DFT results

zirconium nitride [Fm-3m], Ru_Zr at the (111) CTB with a cation twin plane; r²SCAN; Bader charge of Ru at the site nearest the fault plane -0.03 e; nearest-neighbour distance of Ru at the site closest to the fault plane 2.126 Å; net atomic charge of Ru from Bader analysis, far from the fault 0.06 e; nearest-neighbor distance of Ru far from the fault 2.066 Å; ΔV_rel at a site remote from the fault plane 2.4 Å³
interstitial Ru in amorphous Ge2As3Se5, q = 0 e, averaged over the simulation cells; r²SCAN (remark: a learned potential made the glass); Ru Bader charge, transition-state configuration of migration 0.02 e; total magnetic moment at the transition state of migration 0.0 Bohr magnetons; first-neighbor distance of Ru at the saddle point for migration 2.37 Å; glass strain energy at the top of the migration barrier 1.90 eV
Rh [Fm-3m], cleavage through a sheet of Ru on Rh sites in the (111) plane, 4.0 Ru per nm² or 1 per 4 primitive cells of the plane, neutral cell, cut between atomic planes 2.19 Å apart, with Ru in the crystal before cleaving; r²SCAN (remark: may be of another magnetic state; r2SCAN probably overstates the clean faces' magnetism); Bader charge on Ru 0.22 e; d_min(Ru-Rh) 2.674 Å; length increase ΔL perpendicular to the sheet 0.03 Å
Ti(0001) (clean surface), Ru atom (in O2Ru; bonded to 2 O, and to 2 Ti of the surface) of reacted RuO4 (split into ORu (on Ti) and 3 × O (on Ti)), adsorbed at an areal density of 0.84/nm²; r²SCAN on r²SCAN+rVV10 geometries (remark: other products may be lower); initial-state Bader charge of Ru (no core hole) -0.35 e; Bader charge on core-ionised Ru, counting the hole's positive charge -0.36 e; number of electrons gained by the adsorbate on core-hole formation from Bader analysis, which overestimates the charge transfer 0.94